## Hf3V2N5 in R-3m, +1% uniaxial strain along [0001]
PBE results
E_strain: 1.127 meV atom⁻¹
uniaxial stress (tension positive): 2.734 GPa

## PtH4 in I4_1md, (001) plane strained biaxially by +1%
PET-OMAD-S (machine-learned potential) results
lowest zone-centre optic mode frequency (negative when imaginary): -161.2 cm-1

## VWO4 in I-4m2, input structure: Imm2
PBE results
volume per atom: 12.2 Å³ per atom

## TaGe in F-43m
PBEsol results
density of electronic states g(E) within roughly 0.2 eV on either side of the Fermi level: 0.834 states/eV per atom
Fermi-surface average of vF: 3.770 10⁵ m/s

## AlInSb2 in R3m
PET-OMat-S (machine-learned potential) results
volume per atom: 33.2 Å³ per atom

## GeC4Si3 in P3m1
PBE results
calculated band gap: 1.19 eV

## Sn2Ge5Si5 in P3m1, +1% uniaxial strain along [11-20]
LDA results
volume per atom: 22.6 Å³ per atom

## WHfO5 in Pmc2_1, in the TiWO5 lattice
r2SCAN results
electron effective mass m*: 0.99 m₀

## AlB2-type NbB2 in P6/mmm, at 2.5 GPa
PBE results
volume per atom: 9.2 Å³ per atom

## Cr4NbTa in F-43m, (001) plane strained biaxially by +1%
SevenNet-l3i5 (machine-learned potential) results
volume per atom: 14.1 Å³ per atom

## HgSnSeTe in Pm
PBEsol results
remark: doubtful
density of electronic states g(E) within roughly 0.2 eV on either side of the Fermi level: 0.398 states/eV per atom
Fermi-surface average of vF: 6.235 10⁵ m/s

## B2NP in P-6m2
GFN1-xTB (tight binding) results
remark: doubtful: it relaxed to a cell whose proportions differ from the given one's by over 8%
compression modulus: 108 GPa

## HfMo3N4 in P4/mmm
PBE results
volume per atom: 10.6 Å³ per atom

## Al2GaSrSi in P-3m1, -2% [1-100] uniaxial strain
r2SCAN results
density of electronic states g(E) within roughly 0.2 eV on either side of the Fermi level: 0.268 states/eV per atom
E_strain: 1.631 meV atom⁻¹
uniaxial stress (tension positive): -1.210 GPa

## SnCa in Cmcm
revTPSS results
density of electronic states g(E) within roughly 0.2 eV on either side of the Fermi level: 0.491 states/eV per atom

## WSnO5 in I4mm
PBE results
calculated lowest direct bandgap: 2.305 eV

## HfZrO4 in P-4m2, -1.6% uniaxial strain along [001]
PBE results
calculated band gap: 4.12 eV

## SnIn3Ag3Sb in Pm
PET-OMAD-S (machine-learned potential) results
GH: 11.73 GPa
Young's modulus E in the Hill approximation: 32.99 GPa
Poisson's ratio (Voigt–Reuss–Hill average): 0.406
isotropic aggregate VP: 2.989 km/s
speed of sound (shear waves, polycrystal): 1.191 km/s
elastic Debye temperature θD: 141.7 K

## Sc2LuN3 in Immm
MACE-MPA-0 (machine-learned potential) results
lowest zone-centre optic mode frequency (negative when imaginary): 171.9 cm-1

## SnO, 2D sheet, uniaxial strain εxx = -1%, x ∥ shortest lattice vector
SevenNet-l3i5 (machine-learned potential) results
E_strain: 0.068 meV atom⁻¹
2D uniaxial stress σ (positive in tension): -0.059 N/m

## Cu4ICl3 in P-43m, -3% biaxial (111) strain at constant perpendicular cell length
GFN1-xTB (tight binding) results
electron effective mass m*: 0.32 m₀

## LaLuO3 in P3m1
B3LYP results
calculated lowest direct bandgap: 6.445 eV
experiment: LaLuO3 (perovskite, Pnma): optical gap 5.6 eV

## wurtzite GaP in P63mc, +1.5% biaxial strain in the (0001) plane, other dimensions held
r2SCAN results
electron effective mass m*: 0.18 m₀
experiment: GaP (F-43m): electron mass 0.25 m_e (n-type, cyclotron mass, B along [100], pulsed-field cyclotron resonance)

## Sn4SiGe5 in R3m
PBEsol results
volume per atom: 27.1 Å³ per atom